Task: estimate the PBE result for an ultrathin sheet of MoReTe₄.
Answer: work function φ 4.36 eV

Q: What does PBEsol+SOC give for a sheet of WMoSe4?
A: The work function φ is 5.11 eV.

Q: What does r2SCAN give for an ultrathin sheet of HfTi₃Se₆S₂?
A: The work function φ is 5.44 eV.

Task: estimate the HSE06 result for an ultrathin sheet of TiMoTe₄ (remark: doubtful: this k-mesh is coarse for a metal).
Answer: work function φ 4.82 eV

Q: What does r2SCAN give for an ultrathin sheet of NbS₂?
A: The work function φ is 6.23 eV.

Task: estimate the rSCAN result for an ultrathin sheet of GeIn₂S₂Te₂ (remark: doubtful).
Answer: work function φ 5.48 eV

Q: What does PW91+SOC give for a sheet of SnSTe (remark: doubtful)?
A: The work function φ is 5.06 eV.

Task: estimate the PBEsol result for an ultrathin sheet of VSn₃S₈ (+1.5% in-plane biaxial strain) (remark: doubtful: the cells may be in different spin or electronic states, so their differences needn't come from the stated change).
Answer: work function φ 6.31 eV